{"formula": "iron(III) tantalate (FeTaO4)", "sg": "P21/c, #14", "xc": "r²SCAN", "remark": "not the ground state", "maximum site-projected spin moment [μ_B]": 4.161, "lab value": "FeTaO4 (P42/mnm): ordered moment = 2.96 μB (for Fe, 77 K)"}
{"formula": "cubic LaFeO3", "sg": "Pm-3m", "case": "at 2.5 GPa", "xc": "PBEsol+U", "remark": "doubtful", "maximum site-projected spin moment [μ_B]": 4.356, "lab value": "LaFeO3 (Pnma) at ambient pressure: ordered moment = 4.6 μB (for Fe)"}
{"formula": "LiBiV2O7", "sg": "P21", "xc": "PBE+U", "maximum site-projected spin moment [μ_B]": 0.000}
{"formula": "BiPd2Mn", "sg": "Pmma, #51", "xc": "GGA-PBE", "maximum site-projected spin moment [μ_B]": 3.890}
{"formula": "chromium tantalate (CrTaO4)", "sg": "Cmmm, #65", "case": "(001) in-plane biaxial strain of -3%, no out-of-plane cell relaxation", "xc": "PBEsol+U", "maximum site-projected spin moment [μ_B]": 2.685}
{"formula": "CrCuO2F2", "sg": "P21/m, #11", "xc": "r²SCAN", "maximum site-projected spin moment [μ_B]": 2.100}
{"formula": "RbAgMnO3", "sg": "Pna21", "xc": "PBE+U", "maximum site-projected spin moment [μ_B]": 3.230}
{"formula": "BaCaMn2O6", "sg": "P-6m2", "case": "on the lattice of BaSrMn2O6", "xc": "LDA", "maximum site-projected spin moment [μ_B]": 2.565}